vanadium tungsten boride (VWB₄) (Pmma, No. 51), superlattice period 2 + 2; DFT (r2SCAN); density 9.290 g/cm³; mean distance to the nearest neighbour 1.930 Å; lattice constant a 3.027 Å; lattice constant b 3.130 Å; lattice constant c 10.49 Å; mean distance from V to its 12 nearest neighbours 2.331 Å